With MS1, we obtain for a neutral Ba vacancy in BaIrGa2 [P63/mmc] (32-atom cell, from the pure elements) (remark: doubtful: it includes the strain energy of another functional's geometry) a formation energy E_f of 2.45 eV.
With optB88-vdW, we obtain for a neutral Sr vacancy (site 1 of 2) in Sr3TiAl2O9 [P-3m1] (45-atom cell, from the pure elements) (remark: doubtful: it includes the strain energy of another functional's geometry) a formation energy E_f of 9.59 eV.
Calculations on the (101̄0) ZrTiSn surface [P6̄2m] (slab thickness = 19.3 Å) with r2SCAN meta-GGA yield a mean nearest-neighbour distance of 2.827 Å, a separation of the film's two opposite outermost atomic planes of 17.70 Å and a shortest interatomic distance of 2.702 Å.
Calculations on a nanosheet of Th₂S₂SeH₂ [R3̄m] (2 layers thick) with r2SCAN+D3(BJ) yield a distance between the outermost atomic planes of 17.52 Å and an avg. interlayer spacing of 10.25 Å.
Calculations on the (0 1 0) ordered MgS₀.₅Se₀.₅ surface [Pmmn] (slab thickness = 16.0 Å) with DFT (PBEsol) yield an electron affinity χ of 3.08 eV.
Calculations on Sc2Fe3Al [P63/mmc] with r2SCAN meta-GGA yield a density of states N(E) averaged over approximately E_F ± 0.4 eV of 0.843 states/eV per atom, a spin polarisation in the vicinity of the Fermi level of -37.44 % and a max. atomic spin moment m_s of 2.383 μ_B.
Calculations on Li at the Mo position in A15 Mo₃Ge (1 of 24 replaced) with DFT-LDA yield a density of states N(E) averaged over approximately E_F ± 0.4 eV of 0.518 states/eV per atom.
With HSE06 hybrid DFT, we obtain for Si substituting for V in V2AlC MAX phase [P63/mmc] (1 in 16) a density of states N(E) averaged over approximately E_F ± 0.4 eV of 0.385 states/eV per atom.
Calculations on the (110) surface of Ca3SnSe4 [P4/mmm] (11.8 Å film) with HSE03 yield a theoretical minimum direct energy gap of 1.851 eV.
With r2SCAN meta-GGA, we obtain for the (0 1 0) InAl₂N₃ surface [Cc] (slab thickness = 9.7 Å) a γ_surf of 2.05 J/m^2.
With HSE06 hybrid DFT, we obtain for Sn₆Te₃Se₂ [C2/m] (remark: doubtful: it includes the strain energy of another functional's geometry) an energy of mixing ΔE_mix (reference states: Sn₆Se₅ and Sn₆Te₅, both in space group C2/m) of -6.958 meV/atom.
With PBEsol+DMFT, we obtain for Sn at the Al position in Rh₄Al [I4/m] (with 25% tin) a maximum PM-phase persistent d-shell moment of 0.116 μ_B and a maximum instantaneous local moment of a d shell of 1.274 μ_B.
With HSE06 hybrid DFT, we obtain for a neutral N interstitial in MgRhCu2 [P4/mmm] (32-atom cell, from the pure elements) (remark: doubtful: it includes the strain energy of another functional's geometry) a formation energy E_f of 1.01 eV.
With r2SCAN meta-GGA, we obtain for a neutral Sr vacancy in SrAuAl₄Ge₂ [R3̄m] (supercell of 32 atoms) an average displacement of first-nearest-neighbor atoms away from the defect site of -0.004 Å and a maximum host-atom displacement Δr_max of 0.032 Å.
With r2SCAN+rVV10, we obtain for a neutral Ni vacancy (7-fold site) in ZrNi₃Ge₂ [P6₃/mmc] (supercell of 36 atoms) a density of states N(E) averaged over approximately E_F ± 0.4 eV of 0.600 states/eV per atom.
Calculations on CoGaB₂O₆ [R3̄] with DD-PBE0 yield a theoretical largest eigenvalue gap in the neighborhood of the Fermi level of 4.517 eV and a theoretical gap between the highest occupied and lowest unoccupied levels of 4.517 eV.
Calculations on CaScAuSe₃ [P2₁/m] with vdW-DF-cx yield a theoretical gap between the highest occupied and lowest unoccupied levels of 0.000 eV.
Calculations on VFe₂Sn₂Pb [Cmmm] with r2SCAN meta-GGA yield a cell volume per atom of 19.7 A^3/atom.
With optB88-vdW, we obtain for Cu2HfSe2Te [C2/m] (remark: doubtful: it includes the strain energy of another functional's geometry) a ΔE_f of -0.67 eV per atom.
With DFT (PBEsol), we obtain for a substitutional Cu atom in hcp Fe [P6₃/mmc] (1 of 36 replaced) (remark: doubtful) a density of states N(E) averaged over approximately E_F ± 0.4 eV of 1.215 states/eV per atom, a spin polarisation in the vicinity of the Fermi level of 1.91 % and a max. atomic spin moment m_s of 0.952 μ_B.
Measurements on bulk AgI (wurtzite, P63mc) find a band gap of 2.8 eV (300 K). Calculations on a nanosheet of 4H-AgI (2 layers thick) with HSE06+D3 yield a theoretical minimum direct energy gap of 2.896 eV and a hole conductivity effective mass (directional harmonic mean) of 0.526 mₑ.
Calculations on ordered CaAuAs₀.₅Sb₀.₅ [P3m1] with HSE06 hybrid DFT yield a theoretical band gap E_g of 0.00 eV.
With r2SCAN meta-GGA, we obtain for ScPdCu₂Ni₂ [Imm2] a density of states N(E) averaged over approximately E_F ± 0.4 eV of 0.742 states/eV per atom and an energy of mixing ΔE_mix (reference states: ScPdNi₄ and ScPdCu₄, both in space group F4̄3m) of -11.79 meV/atom.
With r2SCAN meta-GGA, we obtain for CV₂ [P3̄m1] (remark: doubtful: the average over energy may be far from the value at the Fermi level itself, and can even change the other way) a density of states N(E) averaged over approximately E_F ± 0.4 eV of 0.526 states/eV per atom.